Computed values

According to optB86b-vdW, a 5-layer stack of BN in Ab Bc Cb Ac Cb stacking (sites lettered from the bottom, anions in capitals) (remark: not checked against measurements) has an interlayer gap d between layers 1 and 2 from the bottom, measured between facing atomic planes of 3.260 Å, an interlayer gap d between layers 2 and 3 from the bottom, measured between facing atomic planes of 3.267 Å, an interlayer gap d between layers 3 and 4 from the bottom, measured between facing atomic planes of 3.248 Å and an interlayer gap d between layers 4 and 5 from the bottom, measured between facing atomic planes of 3.255 Å.

At the r²SCAN + T-matrix and Boltzmann transport level, As_B in zinc-blende BP (charge +2, no free-carrier scattering, 1e20 defects/cm³, 300 K, relaxation-time approximation) (remark: this method missed its lab check on dopants that give free carriers) shows a ν at 50% cumulative κL of 3.5 THz and a MFP below which phonons contribute 50% of the lattice thermal conductivity of 380 nm.

According to r²SCAN+rVV10, Gd-doped layered hexagonal AlN (16.7% of cation sites, layers held flat) (clamped to the wurtzite phase's (0001) plane at +2% biaxial strain, one quasi-random Al40Gd8N48 cell) (remark: not checked against measurements) has an a-axis length of 3.292 Å and a lattice constant c of 4.614 Å.

At the HSE06 level, a threefold-coordinated N with a dangling bond (bonded to three Ga) near Si3N4/GaN interfaces on polar GaN faces (1.0 Å into the GaN from interface 2, the N face, (000-1), of GaN against Si3N4) (remark: one site in one model; a metastable level; the defect moves or rebonds away from this site; a nearby site is lower; a lower state of another sort isn't counted; this method failed its lab check on Si and SiC) shows a (0/-1) charge transition level above the VBM of amorphous Si3N4 of 0.56 eV and an EC − Et (0/-1, a-Si3N4) of 3.89 eV.